formula; space group; system; functional; result; experimental value
K3AlTe3; #14; -; r2SCAN+rVV10; "stiffness coefficient c44 5.1 GPa; stiffness coefficient c55 9.8 GPa; stiffness coefficient c66 3.0 GPa; stiffness coefficient c15 2.6 GPa; stiffness coefficient c25 -3.4 GPa; stiffness coefficient c35 2.3 GPa"; -
ordered Hf0.5Ti1.5SnC; #156; -; r²SCAN; "electric field gradient Vzz at Hf 12.5 ×10²¹ V/m²; asymmetry parameter η of the Hf EFG tensor 0.00; magnitude of CQ(Hf) 1016 MHz; highest ν_NQR(Hf) 218 MHz"; -
Li4Y3PuSe8; #166; -; r²SCAN; "electric field gradient Vzz at Y 0.73 ×10²¹ V/m²; asymmetry parameter η of the Y EFG tensor 0.19"; -
ordered Cs1.5Na0.5NpS3; #12; -; r2SCAN+rVV10 shifted to the HSE06 gap; "index of refraction at 589 nm for light polarized perpendicular to the ab-plane 2.17; n (E ∥ b, λ = 589 nm) 2.30; refractive index along the a axis at 589 nm 2.36"; -
Fe(C3H6O)2(SCN)2; #2; -; r2SCAN+rVV10; "shear elastic modulus 5.9 GPa; E 15.5 GPa; lateral contraction ratio ν 0.32; D_calc 1.61 g cm⁻³; incompressibility K 13.5 GPa; elastic anisotropy (universal index) 3.1"; -
BaSr2In2; #127; -; r²SCAN; mean atomic volume 37.3 Å³ per atom; -
Sr2CrO5; #12; -; r²SCAN; E(VB) − E(VB−1) 0.59 eV; -
Ti2AlN; #160; -; r²SCAN; "average partial charge on titanium by Bader partitioning 1.32 e; average partial charge on aluminum by Bader partitioning -0.76 e; average partial charge on nitrogen by Bader partitioning -1.88 e"; -
C13H11ClCuN3; #36; -; r2SCAN+rVV10 shifted to the HSE06 gap; "refractive index along the a axis at 589 nm 2.81; n (E ∥ b, λ = 589 nm) 2.03; refractive index along the c axis at 589 nm 1.70"; -
Ni2S; #15; -; r²SCAN; "hyperbolic window width 0.00 eV; mean imaginary dielectric constant ε₂ due to interband transitions at wavelengths of 800 to 2500 nm 29"; -
LaYTi; P4/nmm; -; r²SCAN; "shear elastic modulus 26.9 GPa; E 66.3 GPa; lateral contraction ratio ν 0.23; D_calc 5.20 g cm⁻³; incompressibility K 41.1 GPa; elastic anisotropy (universal index) 0.18"; -
KBr2Cl6; #15; -; r2SCAN+rVV10; "magnitude of CQ(Br) 786 MHz; highest ν_NQR(Br) 395 MHz"; -
ZrSbSe; #71; -; r²SCAN; "spectral reflectance R(λ) at 450 nm 44 %; spectral reflectance R(λ) at 550 nm 45 %; spectral reflectance R(λ) at 633 nm 47 %; spectral reflectance R(λ) at 650 nm 48 %"; -
marcasite-type CrSb2; -; -; r²SCAN; calculated VBM–CBM gap 0.00 eV; band gap = 0.16 eV (marcasite/loellingite type, 300 to 550 K, thermal gap, from slope Eg/2kT, resistivity vs temperature)
Sr2YbCu2O4Cl2; I4/mmm; -; r²SCAN; ΔHf -2.31 eV/atom; -
TlPbBiS3; P21/m; -; r2SCAN shifted to the HSE06 gap+SOC; "calculated E_onset − Eg 0.18 eV; direct absorption onset at α = 10 μm⁻¹ 1.51 eV; direct contribution to the absorption coefficient at 589 nm 29 per μm; photovoltaic efficiency limit of a 0.5 μm film from direct optical transitions 14.7 %"; -
C8H10N14O4; #2; -; r2SCAN+rVV10; "stiffness coefficient c45 -0.7 GPa; stiffness coefficient c46 -0.1 GPa; stiffness coefficient c56 2.5 GPa"; -
ordered Ba3Sb0.5P1.5; #11; -; r2SCAN+rVV10; "electron DOS mass mde 0.61 m_e; effective DOS Nc (T = 300 K) 1.2e+19 per cm³; energy difference between the first and second conduction bands 0.15 eV; hole mass 0.55 m_e; hole DOS effective mass 0.86 m_e; valence band effective density of states Nv at 300 K 2e+19 per cm³"; -
Rb2LiNp2S6; #12; recoil-free γ-ray resonance absorption by neptunium-237; r2SCAN+rVV10; Np isomer shift relative to NpAl2 -13 mm/s; -
Sr3Ru4Ga4; #217; -; r²SCAN; "interband contribution to ε2 at 3 eV 9.8; interband contribution to ε2 at 5 eV 5.0"; -
In2Te2Se; #9; -; r2SCAN+rVV10; "Pugh ratio (K/G) 1.89; vl 2.71 km/s; shear-wave speed cs 1.51 km/s; mean sound speed 1.68 km/s; Debye temp. 155 K; κ_min 0.30 W m⁻¹ K⁻¹"; -
Au4Zn4Sn; #87; -; r²SCAN; calculated E_gap with SO coupling 0.00 eV; -
Sr2Hf7O16; R-3; -; r²SCAN; CBM effective mass 2.90 m_e; -
CdAl2GeO6; C2/c; -; r²SCAN; "hole effective mass at 15 degrees from the crystallographic a direction 4.0 m_e; hole mass 15° off the ab-plane normal 14 m_e"; -